Computed values

At the MACE-MPA-0 (machine-learned potential) level, Sr₂LaRuO₆ (R3̄) (remark: not the ground state) shows a bulk elastic modulus of 115 GPa. At the PBEsol level, Ga₅P₃Se₃ (Pmm2) shows a bulk elastic modulus of 56 GPa. According to SevenNet-l3i5 (machine-learned potential), TiPt₅ (Cmmm) has a bulk elastic modulus of 230 GPa. According to Stillinger-Weber (force field), Hg₃Zn₂S₄Te (R3m) has a bulk elastic modulus of 80 GPa. According to PBEsol, Y₄Te₃Se₅ (Fmm2) has a bulk elastic modulus of 75 GPa. At the MACE-MPA-0 (machine-learned potential) level, Mg3AlGaSe6 (R3m) shows a bulk elastic modulus of 39 GPa. At the PBEsol level, Nb4Pt (Fmmm) shows a bulk elastic modulus of 203 GPa. At the PBEsol level, GaIn4P2As3 (I-4m2) shows a bulk elastic modulus of 62 GPa. At the N12 level, cadmium gallium sulfide (CdGa₂S₄) (P4̄2m) shows a bulk elastic modulus of 49 GPa. At the PET-OMat-S (machine-learned potential) level, CaCuAl (P6̄2m) shows a bulk elastic modulus of 55 GPa. At the PBEsol level, CsIrTe₂ (R3̄m) shows a bulk elastic modulus of 50 GPa. At the PBEsol level, Sc₂InN₃ (Pmmm) shows a bulk elastic modulus of 201 GPa. At the PET-OMat-S (machine-learned potential) level, Al₂Se₂Te (I4₁md) shows a bulk elastic modulus of 22 GPa. According to PET-OMAD-S (machine-learned potential), Ca4MgCdPd4 (C2/m) has a bulk elastic modulus of 61 GPa. At the r²SCAN level, RuRhP (F-43m) shows a bulk elastic modulus of 253 GPa. According to LDA, AlSnTe₃ (P3̄1m) has a bulk elastic modulus of 28 GPa.